DFT results

At the HISS level, V6AlFeN2 (#38) shows a DOS within ~0.4 eV of E_F of 0.448 states/eV per atom and a ΔH_mix relative to V3FeN (Cmcm) and V3AlN (Cmcm) of 11.37 meV atom⁻¹.
According to r2SCAN, Ni3PtS4 (#69) has a DOS within ~0.4 eV of E_F of 0.365 states/eV per atom and a ΔH_mix relative to PtS (P42/mmc) and NiS (P42/mmc) of 6.021 meV atom⁻¹.
According to HSE06, a (001)-oriented CoGeTe surface (#61) (11.0 Å thick film) has an avg. NN distance r_NN of 2.381 Å, a film thickness t from the outermost nuclear positions of 9.424 Å and a min. internuclear distance of 2.269 Å.
According to HSE06, a neutral magnesium-on-zinc antisite (site 1 of 2) in MgCd4Zn2Te7 (#44) (28-atom host supercell) has an average outward relaxation of the first-neighbor shell around the defect of 0.096 Å and a largest host-atom relaxation distance of 0.098 Å.
According to SCAN, Hf3N (#182) has a DOS within ~0.4 eV of E_F of 0.491 states/eV per atom.
At the mBEEF level, the (110) surface of YMoN3 (P21/m) (6.0 Å film) (remark: doubtful: it includes the strain energy of another functional's geometry) shows a surface energy of 0.82 J m-2.
According to BEEF-vdW, ruthenium substituting for rhodium (next to 8 Ti) in Ti3MoRh2 (#164) (1/12 substitution) (remark: doubtful: it includes the strain energy of another functional's geometry) has a substitution energy E_sub of 0.16 eV.
At the r2SCAN level, arsenic substituting for bismuth in Bi2S3O12 (#15) (1/4 substitution) (remark: doubtful: the result may have an error that comes from the set-up or the analysis) shows an average distance from the impurity site to the 9 nearest atoms of 2.556 Å.